| crystal | symmetry | system | functional | remark | E_f [eV] |
|---|---|---|---|---|---|
| Ga₂CoTi₆ | P6̄2m, #189 | neutral H interstitial, 27 atoms per supercell, pure elements as reference | PBEsol | - | -0.78 |
| zinc-blende AlAs | F-43m | neutral As vacancy, 54-atom cell, As-rich | PBEsol+D3 | doubtful: it includes the strain energy of another functional's geometry | 3.98 |
| InScGe₂O₇ | C2, #5 | neutral vacant O site (site 1 of 4), 33 atoms per supercell, pure elements as reference | MACE-MPA-0 (machine-learned potential) | - | 3.64 |
| In2Ga2Al3N7 | R3m | neutral Al vacancy (site 1 of 3), 42-atom cell, from the pure elements | r²SCAN+rVV10 | - | 8.83 |
| ZrHf₅N₅ | C2/m, #12 | neutral vacant N site (site 1 of 3), 33 atoms per supercell, pure elements as reference | HSE06 | doubtful: it includes the strain energy of another functional's geometry | 3.47 |
| Ga₃Pt₄MgSr₂ | P4̄m2, #115 | neutral vacant Ga site (8-fold site), 40 atoms per supercell, pure elements as reference | HSE06 | doubtful: it includes the strain energy of another functional's geometry | 1.77 |
| Ta₂AlTiC₄ | P2/m, #10 | neutral antisite Ta on the Ti sublattice, 32 atoms per supercell, pure elements as reference | PBEsol | doubtful | 0.52 |
| AlIn₃As₄ | Amm2, #38 | neutral vacant In site (site 2 of 2), 32 atoms per supercell, pure elements as reference | HSE06 | doubtful: it includes the strain energy of another functional's geometry | 4.29 |
| In₃Ti₄Hf₂ | C2/m, #12 | neutral antisite In on the Ti sublattice (next to 2 Hf, 4 In and 6 Ti), 27 atoms per supercell, pure elements as reference | PBEsol | - | -0.17 |
| Ba6Ga5O | R-3c | neutral Ba vacancy, 24-atom cell, from the pure elements | r²SCAN+SOC | doubtful: it includes the strain energy of another functional's geometry | 1.21 |
| Al₆Ga₂Ru | P31m, #157 | neutral antisite Al on the Ga sublattice, 27 atoms per supercell, pure elements as reference | AM05 | doubtful: it includes the strain energy of another functional's geometry | 0.29 |
| Al₃AuLa₃Si₂ | P31m, #157 | neutral antisite La on the Al sublattice, 27 atoms per supercell, pure elements as reference | PBEsol | - | 0.95 |
| Zn₃GeSb₄ | I4̄2m, #121 | neutral vacant Zn site (site 1 of 2), 32 atoms per supercell, pure elements as reference | PET-OMAD-S (machine-learned potential) | - | 1.15 |
| PdBaP | P6̄m2, #187 | neutral vacant P site, 24 atoms per supercell, pure elements as reference | rev-vdW-DF2 | doubtful: it includes the strain energy of another functional's geometry | 2.27 |
| LaKSiSe₄ | P2₁, #4 | neutral vacant La site, 28 atoms per supercell, pure elements as reference | r2SCAN | - | 8.46 |
| TaSn₂TiSe₈ | C2/m, #12 | neutral Sn self-interstitial, 24 atoms per supercell, pure elements as reference | HSE06+D3(BJ) | doubtful: it includes the strain energy of another functional's geometry | 0.26 |